Simulation summary

monoclinic Sn2PdBa2 (C2/m) by r²SCAN → mean Bader basin volume (Ba) 30.8 Å³, mean Bader basin volume (Pd) 27.6 Å³, mean Bader basin volume (Sn) 37.9 Å³
CuZnP (P3m1) by r²SCAN → resistivity times mean free path along worst axis 40.6 ×10⁻¹⁶ Ω m²
CaCo2CP (Cmcm) by r²SCAN → states at the Fermi level per eV per atom of its element (Ca 3d) 0.15, states at the Fermi level per eV per atom of its element (Co 3d) 0.50, states at the Fermi level per eV per atom of its element (C 2p) 0.20, states at the Fermi level per eV per atom of its element (P 3p) 0.14
orthorhombic TlOF (Pnma) by r2SCAN shifted to the HSE06 gap → refractive index at 589 nm (along a) 2.42, refractive index at 589 nm (along b) 2.47, refractive index at 589 nm (along c) 2.37
trigonal CeLaGeI2 (P3m1) by r2SCAN+rVV10 → net moment 0.00 μB per atom
monoclinic NpMgSr2O6 (P2_1/c) by r²SCAN → energy of formation -3.22 eV per atom
tetragonal Al3ZnAg4Sr2 (P-4m2) by r²SCAN → interband ε2 (3 eV) 4.4, interband ε2 (5 eV) 3.9
cubic SnMg3N (Pm-3m) by r²SCAN → unscreened plasma energy of free electrons 4.47 eV, lowest plasmon 13.83 eV, sunlight absorbed by an opaque piece 48 %, daylight through a 10 nm film 57 %, mean interband ε2 from 800 to 2500 nm 20